Compound & Symmetry & Case & Theory & Remark & Result \\
\hline
clean (111) surface of copper & - & reaction Hf(OiPr)4 → C12H27HfO4* + H* (by C-H scission; Hf(OiPr)4 = tetraisopropoxohafnium), cell footprint 1.48 nm² & rev-vdW-DF2//r2SCAN+rVV10 & not checked against measurements & energy change of reaction from isolated reactants to adsorbed products -0.68 eV \\
C-type O$_3$Y$_2$ & - & $\mathrm{Ru_{i}}$ & DD-RSH-CAM & a lower state may be missing; less sure for a partly filled d or f shell; the host's gap may be too wide; this method missed its lab check & triple donor level (2+/3+) above E$_v$ 2.61 eV; triple donor level (2+/3+) below E$_c$ 4.47 eV; double donor level (1+/2+) above E$_v$ 4.67 eV; double donor level (1+/2+) below E$_c$ 2.41 eV; donor level (0/1+) above E$_v$ 5.18 eV; donor level (0/1+) below E$_c$ 1.90 eV \\
gaseous WCp(CO)⁺ & - & triplet, cation of: carbonyl(cyclopentadienyl)tungsten & ωB97X-D3(BJ) & - & Hirshfeld charge on W 0.59 e; Hirshfeld charge on the Cp ligand 0.34 e; carbonyl ligand Hirshfeld charge q(CO) 0.06 e; Hirshfeld spin population ρ$_{spin}$(W) 1.66; Hirshfeld spin density on the cyclopentadienyl ligand 0.18; Hirshfeld spin population on the carbonyl ligand 0.15 \\
CH$_3$F on Si-terminated MnP-type RhSi(011), axes b < a < c & - & - & optB88-vdW//rev-vdW-DF2 & the same calculation in rev-vdW-DF2 missed its lab check on binding energies & ΔG$_{ads}$ (harmonic approximation, 200 °C, 10 Pa) 0.68 eV; ΔG$_{ads}$ (harmonic approximation, 300 °C, 10 Pa) 0.87 eV; ΔG$_{ads}$ (harmonic approximation, 400 °C, 10 Pa) 1.07 eV \\
gaseous HfFCl3 & - & name: trichlorofluorohafnium & ωB97M-V without VV10//ωB97X-D3(BJ) & not checked against measurements & rotationally averaged electronic polarisability in the static limit 11.7 Å³ \\
NH$_2$ adsorbed at the bare (10-10) facet of AlN & - & non-dissociative adsorption, θ = 1.08 nm⁻² & r2SCAN+rVV10 & - & surface preparation energy (distortion to the adsorption geometry) 1.82 eV; adsorbate deformation energy 0.02 eV; interaction energy between the deformed adsorbate and the deformed surface -4.57 eV; non-local van der Waals contribution to the adsorption energy -0.12 eV; zero-point vibrational energy difference upon adsorption 0.21 eV; highest harmonic vibrational frequency of the adsorbate 3538 cm⁻¹ \\
0.463 at.% Te-substituted Si (Fd-3m, impurity density 2.3×10²⁰ cm⁻³) & - & neutral dopants in a periodic supercell, undoped r2SCAN lattice parameters, without SOC & TASK on r2SCAN geometries & not checked against measurements; its carriers are neither clearly free nor bound; the conduction band edge is ill-defined & shift of the lowest split CBM level upon doping -0.144 eV; fraction of conduction-band-edge spectral weight in the lowest of the split levels 36 %; ΔE$_C$ on doping, 2nd-lowest sublevel of the split edge -0.049 eV; unfolding weight of the second CBM sublevel in order of increasing energy 49 %; shift ΔE of the third-lowest CBM-derived level upon doping 0.241 eV; spectral weight of the third-lowest level into which the conduction band edge splits 13 % \\
isolated Xe⁰–Bi⁰ atom pair & - & lowest state identified, spin-unrestricted SCF & scalar-relativistic r2SCAN & - & net number of unpaired electrons at 0.4 Å 1; net number of unpaired electrons at 0.45 Å 1; net number of unpaired electrons at 0.5 Å 1; net number of unpaired electrons at 0.6 Å 1; net number of unpaired electrons at 0.7 Å 3; net number of unpaired electrons at 1 Å 1 \\
Mo(110) with half a monolayer of O adsorbed at three-fold hollows in a (2×1) pattern & - & O atom (bonded to C, and to Mo of the surface) of intact adsorbed tricarbonyl(2,3-dimethylbutadiene)ruthenium, areal coverage of 0.89 per square nanometer & r2SCAN ΔSCF on r2SCAN+rVV10 geometries & its lab check passed, but had no case like this; at best metastable, as a reacted form is lower & oxygen 1s electron binding energy below the Fermi level after calibration against a single experimental peak 530.72 eV \\
AlN (wurtzite), Sc content 33.3% of all cation sites, Sc in alternate (0001) layers only & - & Al$_{32}$Sc$_{16}$N$_{48}$ supercell, zero stress, monodomain & r2SCAN+rVV10 & - & C$_{11}$ 311 GPa; C$_{12}$ 136 GPa; C$_{13}$ 132 GPa; C$_{33}$ 239 GPa; C$_{44}$ 90 GPa \\
amorphous multicomponent oxide with In, Ga and Zn cations in a mole ratio of 1:3:6 & - & Zn atom (bonded to 4 O; 3.39 Å from the defect) at an O vacancy (charge 0; the missing O was bonded to 4 Zn; nearest metals Zn at 1.6 Å, Zn at 1.7 Å, Zn at 1.8 Å, Zn at 1.9 Å and Zn at 2.7 Å) & DFT-r2SCAN & not checked against measurements; a learned potential made the glass; with the core hole its sign may differ & initial-state Zn 1s core-level shift (CLS) from the mean Zn binding energy in the defect-free film 0.28 eV; Zn 1s binding energy shift in the initial-state approximation, relative to the same atom without the defect 0.03 eV \\
the aqueous cleavage of the Si-N bond of Si(NH2)2(OH)-NHSiH3 (a cluster model of silicon nitride) by H3PO4 with H3O⁺ & - & 3 further explicit waters, etchant at 1 mol/L, its parts already together, associative path & ωB97M-V/C-PCM//B3LYP-D4 & this method missed its lab check; the change with temperature is unreliable; probably overstates the barrier, as another protonated group would leave first; ωB97M-V's Si-N barriers are far below those from measured etch rates & per-bond log10 TST rate (rate in s⁻¹) for 1 M preassociated etchant at T = 80 °C 3.2; per-bond log10 TST rate (rate in s⁻¹) for 1 M preassociated etchant at T = 160 °C 4.8 \\
bare m-HfO$_2$(-111) surface & - & O atom (bonded to C, and to Hf of the surface; one of 2 alike) of intact adsorbed CO2, areal coverage of 0.76 per square nanometer & PBEsol ΔSCF on r2SCAN+rVV10 geometries & its lab check passed, but had no case like this & E$_B$(O 1s) (adsorbate-free surface E$_{vac}$ = 0, calibrated to one experimental line) 536.78 eV; ΔE$_B$(O 1s) relative to the substrate line 1.13 eV \\
CH$_2$ adsorbed on the Ir(111) surface & - & - & RPBE//rev-vdW-DF2 & the same calculation in rev-vdW-DF2 missed its lab check; some starts fell apart, so it may be short-lived & ΔE$_f$ [CH$_4$(g)/H$_2$(g) reference] 1.12 eV \\
BF$_3$ adsorbed at the bare (110) facet of RuAl & - & non-dissociative adsorption, θ = 1.00 nm⁻² & r2SCAN+rVV10 & this method missed its lab check & E$_{ads}$ (negative for stable adsorption) -0.41 eV \\
TlMo6S8 & R-3 & r2SCAN structure & HSE06 + Boltzmann transport with a constant mean free path & the same calculation in r2SCAN missed its lab check & apparent carrier density 1/(e·abs(⟨R$_H$⟩)) at 295 K 0.759 ×10²² cm⁻³; μ$_H$/λ at 295 K (mean free path λ in nm) 2.11 cm² V⁻¹ s⁻¹ \\
loss of chlorine from SiCl$_3$OC(CH$_3$)(CHC(CH$_3$)(O))* to form SiCl$_2$OC(CH$_3$)(CHC(CH$_3$)(O))* and Cl* on the RuSi(110) facet (CsCl-type, Ru/Si-terminated) & - & - & harmonic transition-state theory on optB88-vdW//rev-vdW-DF2 & the same calculation in rev-vdW-DF2 missed its lab check on barriers & log10 of the reverse rate coefficient in s⁻¹ per surface site at 300 °C, for unit coverages of the reacting species -2.3; log10 of the fraction of gas-phase collisions with the surface that lead to reaction at 300 °C -3.1 \\
cyclic surface species [C(CH$_2$CH$_3$)(SiH$_3$)CHCHCHCH] on the Si termination of CoSi$_2$(111) & - & - & optB88-vdW//rev-vdW-DF2 & the same calculation in rev-vdW-DF2 missed its lab check & adsorption energy (negative values indicate binding) -0.72 eV; formation energy w.r.t. CH$_4$(g) + SiH$_4$(g) + H$_2$(g) 6.47 eV \\
reaction Ru(EtCp)(dmpd)* + H* → Ru(dmpd)* + EtCpH* on Ru(0001) precovered with 5.0 H per nm² & - & 1.59 nm² cell, EtCpH: 1-ethylcyclopentadiene, dmpd: 2,4-dimethylpentadienyl & harmonic transition-state theory on r2SCAN+rVV10//rev-vdW-DF2 & the same calculation in rev-vdW-DF2 missed its lab check on clean surfaces' barriers; the search may have missed a lower arrangement of the layer; the path may rise further; only an estimate, as no saddle converged; may be too fast, as any rise to the separated fragments isn't counted & 200 °C forward rate constant per site at unit coverages, log10(k/s⁻¹) 0.0; 300 °C forward rate constant per site at unit coverages, log10(k/s⁻¹) 2.2; 400 °C forward rate constant per site at unit coverages, log10(k/s⁻¹) 3.8 \\
RhCl$_2$(ads) → RhCl(ads) + Cl(ads) on Rh(211) at a Cl precoverage of 3.7 nm⁻² & - & 1.07 nm² of surface per periodic cell & optB88-vdW//rev-vdW-DF2 & the same calculation in rev-vdW-DF2 missed its lab check on clean surfaces' barriers & reaction barrier measured from the adsorbed reactant 0.34 eV; reverse activation barrier from the separately adsorbed products 0.32 eV; difference in gas-referenced transition-state energy between the covered and clean surfaces (covered − clean) 0.69 eV \\
SiO$_2$ (amorphous, dried, strained exposed Si, 1.4 free OH/nm²) & - & SiH3Cl adsorbed, A = 1.45 nm², P = 10 Pa & transition-state theory on rev-vdW-DF2//r2SCAN+rVV10 & not checked against measurements; one patch of a glass that a learned potential made; the slab has a lower form & log₁₀ of the equilibrium fractional surface coverage of the undissociated molecule at 250 °C, reactions excluded -8.3 \\
the gas-phase dissociative ionization e⁻ + SiMe2(OtBu) → SiMe(OtBu)⁺ + CH3 + 2 e⁻ & - & - & r2SCAN-D4//ωB97X-D3(BJ) & not checked against measurements & minimum energy thermochemically required for the reaction at 0 K 9.61 eV \\
Ni2Si & Pnma & off-center B on Ni's site, the 4c Ni site whose nearest neighbor is Si at 2.29 Å & DFT-r2SCAN & not checked against measurements; a host atom left its site as it relaxed & formation energy relative to the most stable B site in the extreme Ni-rich limit, where a native defect has zero formation energy 2.99 eV; formation energy relative to the most stable B site in the extreme Si-rich limit, where a native defect has zero formation energy 0.00 eV; formation energy relative to the most stable B site, at the midpoint of the chemical potential range 1.31 eV \\
transition state of the gas-phase protolysis Rh(cod)Cp + HI → Rh(cod)I + CpH & - & singlet path; cod: 1,5-cyclooctadiene & ωB97X-D3(BJ) & - & distance between the Rh and C atoms of the bond being broken 2.21 angstrom; breaking-bond Rh-C MBO 1.93; distance between the H and I atoms of the bond being broken 2.10 angstrom; breaking-bond H-I MBO 0.44; length of the forming Rh–I bond 3.94 angstrom; Mayer bond order of the forming Rh-I bond 0.08 \\
hydroxylated wurtzite-structure ZnO(0001) with 5.6 bridging OH per nm², following replacement of 1.8 OH per nm² with F & - & simulation cell with a 1.08 nm² cross-section parallel to the surface & r2SCAN+rVV10 & from a provisional projection; the polar slab has an unscreened field & pre-modification mean ICOHP of the back bonds to O that survive, at surface Zn that becomes bonded to 1 added F -1.77 eV; mean ICOHP of the intact Zn–O back bonds after modification, for surface Zn bonded to 1 added F -1.82 eV \\
amorphous Ga2O3 & - & metal with the most spin at an O vacancy holding one H (charge 0; with one electron trapped on metals) & LAK on r2SCAN geometries & not checked against measurements; a learned potential made the glass; the isotropic part lacks core polarization; such forms are almost never the stable ones; some sites may ionize in a larger cell & isotropic ⁶⁹Ga hyperfine coupling (mean over 23 sites where that is Ga) 2683 MHz; isotropic ⁶⁹Ga hyperfine coupling (lowest of 23 sites where that is Ga) 1002 MHz; isotropic ⁶⁹Ga hyperfine coupling (highest of 23 sites where that is Ga) 4836 MHz; scatter (1σ) of the isotropic ⁶⁹Ga hyperfine coupling (over 23 sites where that is Ga) 1156 MHz; isotropic ⁶⁹Ga hyperfine coupling (mean over the 11 sites where it's bonded to 3 O) 2613 MHz; isotropic ⁶⁹Ga hyperfine coupling (mean over the 5 sites where it's bonded to 3 O and 1 H) 2963 MHz \\
tetragonal Hf$_2$Si & No. 140 & vacancy-mediated Hf self-diffusion jump, jump vector (-0.31, 0, -0.5) in fractional coordinates, jump length 3.3 Å & RPBE & not checked against measurements & forward hop barrier 3.01 eV \\
wurtzite Al$_{0.67}$Sc$_{0.33}$N with 8.33% La on the cation sublattice & - & (0001) growth plane, -3% biaxial strain, disorder represented by a single quasi-random Al$_{28}$Sc$_{16}$La$_4$N$_{48}$ supercell & r2SCAN+rVV10 & - & density (ρ) 3.935 g/cc; effective polar phonon frequency for E ⊥ c 548 cm⁻¹; c-axis effective polar phonon wavenumber 475 cm⁻¹ \\
gas-phase reaction SiH3OC(CF3)(CHC(CF3)(O)) → SiHOC(CF3)(CHC(CF3)(O)) + H2 & - & - & ωB97M(2)//PBE0-D3(BJ) & not checked against measurements; a ground state's spin is unsure & ΔH$_r$(T = 298 K) 110.2 kJ/mol \\
HfO$_2$/SiO$_2$ on (001) Si$_{0.75}$Ge$_{0.25}$ coherently strained to silicon & - & Si dangling bond (backed by two Ge and one O) (charge -1; at the Si0.75Ge0.25/SiO2 interface at the channel's lower face; nearest its centre are Si at 0.0 Å, O at 1.7 Å and Ge at 2.5 Å) in a stack & PBEsol on HSE06 geometries & atoms' shifts narrowly missed their lab check; one small model of the interface; the alloy is an ordered stand-in & initial-state shift in the 2p binding energy of one silicon atom caused by the defect centered 0.0 Å away -1.01 eV; initial-state shift in the 1s binding energy of one oxygen atom caused by the defect centered 1.7 Å away -0.67 eV; initial-state ΔBE(Ge 2p) due to the defect (avg. of 2 atoms, 2.5 Å from defect center) -0.55 eV; initial-state shift in the 2p binding energy of one silicon atom caused by the defect centered 3.2 Å away -0.36 eV; initial-state shift in the 1s binding energy of one oxygen atom caused by the defect centered 3.8 Å away 0.00 eV; initial-state ΔBE(Si 2p) due to the defect (avg. of 3 atoms, 4.0 Å from defect center) -0.32 eV \\
Si(001)-2×1 with adsorbed H on all spectator sites & - & band of the rock of SiH3 bonded to Si (mixed with the motion of the slab's own bonds; 4 modes per cell) at the reacting site after the step Si2H6(g) → SiH3* + SiH3* (at the two atoms of one dimer (bare Si and bare Si)), cell covering 2.4 square nanometres & DFT-PBEsol & not checked against measurements; the product may have lower forms; rough, from few k-points & total in-plane IR intensity per cell (both components added) 41 km/mol \\
bare Co(0001) & - & surface Co atom (bonded to 9 Co, and to F of the adsorbate; 0.1 Å above the adsorbate-free surface's top heavy atom; one of 5 alike) beside the adsorbed product of the step MoF6 → MoF5* + F*, coverage 1.19 per nm² & PBEsol ΔSCF on r2SCAN+rVV10 geometries & its lab check passed, but had no case like this; the product may have lower forms; about the mean of a spin-split line & ΔE$_B$(Co 2p3/2) relative to the substrate line -0.12 eV \\